HSE06 on r2SCAN+rVV10 geometries gives a free-standing (110) slab of tetragonal (P42/nmc) HfO₂ with 3 cation layers (indexing cell: 3.6 × 3.6 × 5.2 Å, adsorbates: none) (remark: not checked against measurements) an energy of the crystal that it was cut from relative to the bulk monoclinic (P21/c) phase of 154.7 meV per cation.
r2SCAN+rVV10 predicts that an unsupported c-ZrO₂(111) film (P-43m, 5 cation layers) (each surface carrying 2 added H₂O per 45 Å²) (remark: not checked against measurements) has an energy of the crystal that it was cut from relative to the bulk monoclinic (P21/c) phase of 88.4 meV per cation.
HSE06 on r2SCAN+rVV10 geometries gives an isolated slab with 7 metal-atom layers built from bulk ferroelectric Pca21 Hf₀.₅Zr₀.₅O₂ in the (011) orientation (polar axis: c, ordering: alternate Hf and Zr planes, adsorbates: none) (remark: not checked against measurements) an energy of the crystal that it was cut from relative to the bulk monoclinic (P21/c) phase of 66.5 meV per cation.